Computed values

rVV10 predicts that a neutral N vacancy in r-BN (R3m) (50-atom cell, N-rich) has an E_form of 7.76 eV.
GGA-PBEsol predicts that V_O^× (5-fold site) in BaSrTi2O6 (#160) (40-atom supercell, elemental reference states) has an E_form of 5.30 eV.
MACE-MPA-0 (machine-learned potential) gives a neutral Ga vacancy in theta-CuGa2 (P4/mmm) (24-atom cell, Cu-rich) an E_form of 0.65 eV.
r²SCAN predicts that V_W^× in a sheet of WSeTe (36-atom supercell, elemental reference states) has an E_form of 4.14 eV.
MACE-MPA-0 (machine-learned potential) gives V_Ga^× in InGaN2 (#156) (36-atom supercell, elemental reference states) an E_form of 5.56 eV.
PET-OMat-S (machine-learned potential) gives V_Al^× in InAlB2P4 (#160) (32-atom supercell, elemental reference states) an E_form of 2.55 eV.
vdW-DF-C09 predicts that a neutral S vacancy (next to 3 Ta) in TaMoS4 (P-6m2) (24-atom cell, from the pure elements) (remark: doubtful: it includes the strain energy of another functional's geometry) has an E_form of 3.44 eV.
GGA-PBE predicts that V_Sr^× in Sr2TiNbO6 (#225) (30-atom supercell, elemental reference states) (remark: doubtful: it includes the strain energy of another functional's geometry) has an E_form of 2.92 eV.
GGA-PBE predicts that V_Pt^× in PtPdTe2Se2 (#6) (24-atom supercell, elemental reference states) has an E_form of 1.83 eV.
PET-MAD-S 1.6+D3(BJ) (machine-learned potential) gives a neutral H interstitial in CdHgI4 (P-4m2) (24-atom cell, from the pure elements) an E_form of 1.22 eV.
PET-OMAD-S (machine-learned potential) gives a neutral Pd vacancy in PdIn (P4/mmm) (under +1% of biaxial strain in the (001) plane, 32-atom cell, In-rich) an E_form of -0.09 eV.
PBE+D3(BJ) gives V_Sn^× in HfSnS2Se2 (#156) (24-atom supercell, elemental reference states) an E_form of 3.07 eV.